Simulation summary

C dangling bond (backed by three Si, a C adatom over a second-layer C) with added H near the interface of SiO2 on the polar faces of 4H-SiC (model 2), d = 0.4 Å into a-SiO₂ from interface 1, 4H-SiC(0001) Si face / a-SiO₂ | HSE (remark: one site in one model; a lower structure may be missing; the defect moves or rebonds away from this site; this method missed its lab check) | defect level (+2/0) above E_V of 4H-SiC 0.72 eV
near-interface O vacancy in Al₂O₃/4H-SiC(0001), Al₂O₃/4H-SiC interface #1 (Si-face, (0001)), 2.9 Å on the amorphous Al₂O₃ side, bonded to 3 Al | HISS (remark: one site in one model; a metastable level in HSE06; the same calculation in HSE06 missed its lab check) | defect level (+1/0) above E_V of 4H-SiC 1.34 eV